Simulation summary

Zn(HSO4)2 (P21/c) / r²SCAN / vibrational Helmholtz free energy at 50 K: 127 meV per atom / vibrational Helmholtz free energy at 100 K: 125 meV per atom / vibrational Helmholtz free energy at 200 K: 117 meV per atom / vibrational Helmholtz free energy at 298 K: 103 meV per atom / vibrational Helmholtz free energy at 600 K: 32 meV per atom / vibrational Helmholtz free energy at 1000 K: -108 meV per atom